Simulation summary

Q: What does B2GP-PLYP-D3(BJ)//ωB97X-D3(BJ) give for dissociative electron attachment to gas-phase PH$_2$I yielding H⁻ and PHI (remark: not checked against measurements)?
A: The thermochemical threshold E$_{th}$(0 K) is 2.65 eV.

Task: estimate the ωB97M-V/SMD//B3LYP-D4 result for the aqueous cleavage of the Zn-O bond of Zn(OH)(H2O)2-OZn(OH)(H2O)2 (a cluster model of an oxide of In, Ga, Zn or Sn, such as IGZO or ITO) by oxalic acid (3 further explicit waters, etchant at 1 mol/L, a path on which the metal first binds the new group) (remark: this method missed its lab check; includes the metal's uptake of water; the metal may hold too few waters; forms with a further bridge, which can be much lower, were left out).
Answer: electronic energy of the product complex relative to the isolated reactants -171.7 kJ/mol

Q: What does RPBE ΔSCF on r2SCAN+rVV10 geometries give for an N atom (bonded to N, and to Co of the surface) of intact adsorbed N2 on Si-terminated bare CoSi$_2$(111) surface (outermost trilayer Si-Co-Si) (coverage 0.91 per nm²) (remark: not checked against measurements)?
A: The N 1s XPS chemical shift referenced to N bonded to N in gas-phase N$_2$, with the work function of the surface without adsorbate added is -4.35 eV.

Task: estimate the ωB97M-V//ωB97X-D3(BJ) result for the gas-phase dissociative ionization e⁻ + 1,3-C4H6 → CH2CHCHCH + H⁺ + 2 e⁻ (parent molecule: 1,3-butadiene).
Answer: thermochemical threshold E$_{th}$(0 K) 18.22 eV

Task: estimate the LDA on r2SCAN+rVV10 geometries result for a free-standing ZrO$_2$ slab (parent phase: tetragonal P42/nmc, orientation: (110), cation layers: 6) (indexed on a 3.6 × 3.6 × 5.2 Å cell, with 1 H2O taken up on each face per 26 Å² cell) (remark: the same calculation in r2SCAN+rVV10 missed its lab check; it may have no barrier to the lower form; only metastable).
Answer: surface formation energy (mean of both faces, relative to the crystal and free H2O at 0 K) 0.71 J/m^2 and ΔE$_{ads}$ per H$_2$O vs. the bare slab (exothermic if negative) -2.373 eV

Q: What does PBE0-D3(BJ)/SMD//B3LYP-D4 give for the aqueous-phase reaction of H$_3$PO$_4$ with Si(OH)(OSiH$_3$)$_2$(NHSiH$_3$) to form Si(OH)(OSiH$_3$)(NHSiH$_3$)(OP(O)(OH)$_2$) and SiH$_3$(OH) (undissociated molecules at 1 mol/L in pure water, no explicit solvent) (remark: checked against only a few measurements)?
A: The ΔG of reaction (25 °C) is 8.6 kJ/mol.

Task: estimate the transition-state theory on optB88-vdW//r2SCAN+rVV10 result for the reaction EtOH → OEt* + H* (by O-H scission; EtOH = ethanol) on a-Al$_2$O$_3$ with a surface OH coverage of 7.2 per nm² (1.11 nm² cell, gas at 10 Pa) (remark: r2SCAN+rVV10 missed its lab check on sticking probabilities; one patch of a glass that a learned potential made; the product can fall back, so it assumes a further step that takes 1 s; the product is barely a minimum; the slab has a lower form; with estimated vibrations).
Answer: log10 of net reaction events per site per second at 150 °C, disregarding competing reactions -6.2, log10 of net reaction events per site per second at 250 °C, disregarding competing reactions -7.4, log10 of net reaction events per site per second at 350 °C, disregarding competing reactions -8.4 and log10 of net reaction events per site per second at 450 °C, disregarding competing reactions -9.1

Task: estimate the ωB97X-D3(BJ) result for gaseous BH3(PMe3)⁺ (doublet, cation of: trihydrido(trimethylphosphine)boron).
Answer: largest H–B–P bond angle 124 degrees

Task: estimate the HSE06 ΔSCF on r2SCAN geometries result for a N–Sn defect pair (N$_{\mathrm{O}}$–Sn$_{\mathrm{In}}$) in InGaZnO$_4$ (IGZO) in P2/m (Ga and Zn ordered in rows, charge 0, on the O site with 1 Ga at 1.94 Å and 3 In at 2.21 to 2.23 Å and the In site with 6 O at 2.17 to 2.23 Å, atom: Ga with 4 O at 1.90 to 2.25 Å and 1 N at 1.92 Å, 1.9 Å from the defect) (remark: such values missed their lab check, which had only other elements).
Answer: Ga 2p core-level shift relative to the perfect crystal -0.32 eV

Q: What does ωB97M-V//ωB97X-D3(BJ) give for gaseous Ga(SMe)3 (name: tris(methanethiolato)gallium) (remark: not checked against measurements)?
A: The ionisation energy (vertical) is 8.97 eV, the adiabatic ionization energy is 8.63 eV, the EA (adiabatic) is 0.82 eV and the negative-ion vertical detachment energy is 2.08 eV.

Q: What does LAK on r2SCAN geometries give for a Zn atom (bonded to 4 O at 1.93 to 2.07 Å) in amorphous indium-zinc oxide (1:3 In:Zn) (defect-free, quenched sample 2) (remark: such values missed their lab check; a learned potential made the glass)?
A: The zinc-67 quadrupolar coupling C_Q is 22.5 MHz.

Q: What does optB88-vdW//rev-vdW-DF2 give for the reaction CH2CH* → CH2C* + H* on Co/Si-terminated CoSi(100) (remark: not checked against measurements)?
A: The energy of reaction with all species adsorbed separately is 0.82 eV.

Q: What does r2SCAN-D4/SMD//B3LYP-D4 give for HF$_2$⁻-mediated Ge–Si bond scission in the SiGe model cluster GeH(SiH$_3$)$_2$-SiH$_3$ in water (3 further explicit waters, etchant at 1 mol/L, direct path with no adduct) (remark: this method missed its lab check; ωB97M-V's barriers for Ge and SiGe are far above those from measured etch rates)?
A: The activation free energy at 25 °C (largest rise from the reactants or any earlier minimum) is 165.4 kJ/mol and the log10 of the per-bond transition state theory rate in s⁻¹ at 25 °C in 1 M etchant is -16.2.

Q: What does r2SCAN+rVV10 give for ZrO$_2$:Mg (Pca2₁, 3.12% cation-site substitution, 1.56% of O sites vacant for charge balance) ((111) film at -2% biaxial strain, one quasi-random Zr31MgO63 cell, single domain, axis 1 the long one and 3 along the polarization as counted from fluorite)?
A: The clamped-ion piezoelectric stress constant e33 is 0.62 C/m2, the internal-strain contribution to the piezoelectric constant e33 is -2.68 C/m2 and the C33 (clamped-ion) is 436 GPa.

Q: What does harmonic transition-state theory on RPBE//rev-vdW-DF2 give for the dissociation step *CCHCC(C)O → *CCHC + *CCO on the (211) facet of Ir?
A: The log10 k$_{fwd}$ (s⁻¹) at 200 °C is 4.4, the log10 k$_{fwd}$ (s⁻¹) at 300 °C is 6.0, the log10 k$_{fwd}$ (s⁻¹) at 400 °C is 7.2 and the log₁₀(k_−1/s⁻¹), reverse step, per site with θ = 1 for each reacting adsorbate, T = 300 °C is 2.8.

Q: What does r2SCAN + a Boltzmann size-effect model give for antifluorite diiridium phosphide ((110) top surface, current along [1-10], single crystal with fully diffuse surfaces) (remark: not checked against measurements; its bulk resistivity comes from a calculation that missed its lab check; the lattice has imaginary phonons at 295 K in one or more functionals)?
A: The electrical resistivity at T = 295 K for a square cross-section interconnect line with 5 nm width is 23.5 μΩ-cm, the electrical resistivity at T = 295 K for a square cross-section interconnect line with 10 nm width is 13.6 μΩ-cm and the electrical resistivity at T = 295 K for a square cross-section interconnect line with 20 nm width is 8.55 μΩ-cm.

Q: What does PBE0-D3(BJ)/SMD//B3LYP-D4 give for the Si–N bond-breaking reaction between HF$_2$⁻ and a cluster mimicking silicon nitride (Si(NHSiH$_3$)$_2$F-NHSiH$_3$) under aqueous conditions (3 further explicit waters, etchant at 1 mol/L, associative path) (remark: this method missed its lab check)?
A: The free energy of the product complex with respect to the isolated reactants at 25 °C is -30.6 kJ/mol.

Task: estimate the HSE06 + one-dimensional multiphonon theory result for Nb on Hf's site next to a vacancy of O in monoclinic HfO2 in P21/c (on the O site with 4 Hf neighbours at a mean 2.20 Å, net spin 1 μB at charge -2 and 2 μB at charge -3, in a metastable form at charge -3) (remark: one charge would lose its carrier to a band; such values missed their lab check badly, and real capture can be far faster).
Answer: direct nonradiative multiphonon electron capture cross section at T = 300 K, initial charge state -2 3.6e-21 cm², direct nonradiative multiphonon electron capture cross section at T = 150 K, initial charge state -2 1.9e-24 cm², direct nonradiative multiphonon electron capture cross section at T = 450 K, initial charge state -2 9.2e-20 cm², nonradiative electron capture coefficient at 300 K, direct multiphonon emission, for a center initially in charge state -2 3.4e-14 cm³/s and apparent activation energy for thermally activated electron capture, from σ$_n$(T) near 300 K, capture at charge -2 0.23 eV

Task: estimate the ωB97M-V with measured sublimation enthalpies and rev-vdW-DF2's formation energy of the solid result for the reaction TiBr4(g) + 2 SiCl4(g) + 6 H2(g) → TiSi2(s) + 4 HBr(g) + 8 HCl(g) (remark: this method missed its lab check).
Answer: change in enthalpy on reaction, ΔH, at 298 K 8.03 eV

Q: What does DD-PBE0 on HSE06 geometries give for H in an interstitial position (H$_{\mathrm{i}}$) in GaAs (gallium(III) arsenide) (charge 0, spin 1/2, about C3v symmetry, nucleus: Ga with 1 H at 1.68 Å and 3 As at 2.43 Å, 3.39 Å from the atom with the most spin) (remark: this charge is never the stable one)?
A: The Voronoi spin population of the atom is 0.124 electrons.

Task: estimate the r2SCAN+rVV10 with HSE06 band edges result for a Mg-on-W substitution (Mg$_{\mathrm{W}}$) in 2H-tungsten diselenide.
Answer: highest stable defect charge state 0.00 e and q$_{min}$ (lowest stable charge state) -2 e

Task: estimate the transition-state theory on rev-vdW-DF2//r2SCAN+rVV10 result for the reaction [C6H5N]H* + Ru(EtCp)(dmpd) → [C6H5N]Ru(EtCp)* + Hdmpd (Ru(EtCp)(dmpd) = (2,4-dimethylpentadienyl)(ethylcyclopentadienyl)ruthenium) at a full inhibitor layer of aniline (bound by aniline → C6H6N* + ½ H2; 4.5 per nm²), less one molecule per cell, on clean TiN (100) facet (1.78 nm² cell, gas at 10 Pa) (remark: not checked against measurements; from a constrained structure, not a true saddle; its electronic state is in doubt; with estimated vibrations).
Answer: log10 of the surface reaction rate constant relative to the adsorbed state, k in s⁻¹, T = 250 °C -32.8

Q: What does hybrid DFT (HSE06) give for CrB-type nickel monoboride (remark: not checked against measurements)?
A: The Sharvin conductance per unit area through the (001) plane is 0.845 ×10¹⁵ S/m², the Sharvin conductance per unit area through the (100) plane is 0.613 ×10¹⁵ S/m², the Sharvin conductance per unit area through the (010) plane is 0.687 ×10¹⁵ S/m², the Sharvin conductance per unit area through the (110) plane is 0.623 ×10¹⁵ S/m², the Sharvin conductance per unit area through the (101) plane is 0.687 ×10¹⁵ S/m² and the Sharvin conductance per unit area through the (011) plane is 0.793 ×10¹⁵ S/m².

Q: What does vdW-DF2 give for tBuNH2 adsorbed on bare cubic TaN(100), distorted (coverage 0.65 per nm², intact) (remark: the same calculation in r2SCAN+rVV10 missed its lab check; the thin slab distorts; the surface is metastable, as it has a lower form)?
A: The adsorption energy (negative if bound) is -1.26 eV.

Task: estimate the r2SCAN+rVV10 result for the reaction Si2H5* → SiH(SiH3)* + H* (decomposition of an adsorbed fragment; the group's H moves to a surface Ge atom that is two bonds from its site, and its Si atom bonds to a surface Ge atom that is two bonds from its site) at the two atoms of one dimer (Ge-Si2H5 and Ge-H) on otherwise clean Si(001)-2×1, with its top layer of Ge (2.36 nm² cell) (remark: a state with two lone dangling bonds may have a lower, spin-polarized form).
Answer: zero-point correction to ΔE$_{rxn}$ 0.00 eV

Task: estimate the scalar-relativistic ωB97M-V result for a free pair of neutral zinc and zirconium atoms (lowest electronic state found, head-on collision, by centre-of-mass energy) (remark: not checked against measurements).
Answer: closest-approach distance at 1 eV 2.204 Å, closest-approach distance at 3 eV 1.962 Å, closest-approach distance at 10 eV 1.647 Å, closest-approach distance at 30 eV 1.353 Å, closest-approach distance at 100 eV 1.059 Å and closest-approach distance at 300 eV 0.820 Å

Q: What does r2SCAN on rescaled PBEsol geometries give for a free-standing 1 nm thick (110) film of CoAl in Pm-3m (5 atomic layers, 300 K, current along [001]) (remark: not checked against measurements)?
A: The ballistic Landauer conductance per width is 10.6 G₀/nm, the ballistic Landauer conductance per cross-sectional area G/A is 0.826 ×10¹⁵ S/m², the specific ballistic conductance (G/A) divided by its bulk value is 1.99 and the ratio of electrical conductivity to that of the bulk for a common constant relaxation time is 1.53.

Q: What does PBEsol + Landauer transport give for the fcc Ir(111) / B20 CoSi(001) junction (listed from the bottom up, matched at 15:5 surface cells, strained by up to 1%, each crystal's close-packed rows turned from the last one's by 3°) (remark: the same calculation in r2SCAN missed its lab check on sharp joins of pure metals; an idealized interface; sensitive to the cell, as the crystal has few channels; its magnetic state is unsure)?
A: The AR_↑ is 33.5 fΩ m² and the AR_↓ is 33.5 fΩ m².

Task: estimate the r2SCAN molecular dynamics result for one impact of a neutral 5 eV Ar atom on (0001) facet of a graphite crystal (incident at 45° from the normal, on a line that passes 1.42 Å from C at the top and 0.43 Å from C at the top, slab at 0 K, depths below the host's highest atom, negative above it) (remark: one trajectory, not a mean).
Answer: depth coordinate of the projectile at time 1.3 fs -3.30 Å, depth coordinate of the projectile at time 15.6 fs -2.81 Å, depth coordinate of the projectile at time 28.6 fs -2.40 Å, depth coordinate of the projectile at time 44.2 fs -2.07 Å, depth coordinate of the projectile at time 62.4 fs -2.04 Å and depth coordinate of the projectile at time 80.6 fs -2.24 Å

Q: What does DFT (r2SCAN) give for Nb on Al's site in Al3Sc in Pm-3m (rich limits set by the pure elements or spontaneous vacancies, ignoring other compounds) (remark: not checked against measurements)?
A: The solution energy of Nb under Al-rich conditions, relative to bulk Nb is 0.98 eV and the solution energy of Nb under Sc-rich conditions, relative to bulk Nb is 0.32 eV.

Task: estimate the HSE06 on r2SCAN+rVV10 geometries result for rock salt Al$_{0.67}$Sc$_{0.33}$N whose anion sites are 6.25% O and whose cation sites are 2.08% vacant, the vacancies compensating the O (stress-free, one quasi-random Al31Sc16N45O3 cell) (remark: not checked against measurements).
Answer: VBM position with the wurtzite VBM as zero, anion-aligned 0.82 eV and lowest unoccupied level relative to that of the wurtzite phase, aligned at the anions -1.02 eV

Task: estimate the r2SCAN + T-matrix and Boltzmann transport result for a C-on-O substitution (C$_{\mathrm{O}}$) in c-indium sesquioxide (charge -1, 1 unpaired electron, no free-carrier scattering, 1e20 defects/cm³) (remark: this method missed its lab check on dopants that give free carriers; the defect's scattering is probably a little low; leaves out scattering by the defect's spin or reorientation; the change in the bonds probably reaches beyond the atoms calculated).
Answer: lattice thermal conductivity at 300 K with a boundary scattering length of 20 nm 3.56 W m⁻¹ K⁻¹, lattice thermal conductivity at 300 K with a boundary scattering length of 100 nm 5.80 W m⁻¹ K⁻¹ and lattice thermal conductivity at 300 K with a boundary scattering length of 1000 nm 9.64 W m⁻¹ K⁻¹